DFT results

compound & space group & system & method & calculated band gap [eV] \\
\hline
FeGeMn & #59 & under 6 GPa pressure & HSE06 & 0.00 \\
CoLiPbZr & #216 & - & PBEsol+DMFT & 0.76 \\
Ge$_2$Pt$_2$Y & #129 & under 3 GPa pressure & HISS+SOC & 0.00 \\
ferrocene (C$_{10}$H$_{10}$Fe) & #14 & under 3 GPa pressure & GW (G0W0@HSE06) & 5.26 \\
Rb2PbSe2O8 & R-3m & - & DSH & 7.07 \\
Al$_2$C$_6$Cl$_{10}$N$_2$S$_4$ & #2 & - & DD-r2SCANH & 2.52 \\
ScPt6Cd & P4/mmm & on the lattice of ScPt6Zn & WC & 0.00 \\
GaMoRh$_6$ & #123 & uniaxial ε_[100] = +2.4%, ε$_⊥$ = 0 & HSE06 & 0.00 \\